Simulation summary

Within DFT (r2SCAN), a Cl atom occupying an O lattice site neighboring a Ta atom occupying a Zr lattice site in m-ZrO₂ (q = -2, 3-fold coordinated O site, host O–Zr bond lengths 2.05–2.16 Å) is found to have a q_Bader(O) averaged over 2 atoms 2.1 Å from the defect center of -1.27 e, a Bader charge on a single O atom at 2.4 Å from the defect centre of -1.37 e, a Bader charge on a single O atom at 2.6 Å from the defect centre of -1.31 e, a Bader charge on a single O atom at 2.8 Å from the defect centre of -1.36 e, a Bader charge on a single Zr atom at 2.9 Å from the defect centre of 2.59 e and a Bader charge on a single O atom at 3.3 Å from the defect centre of -1.36 e.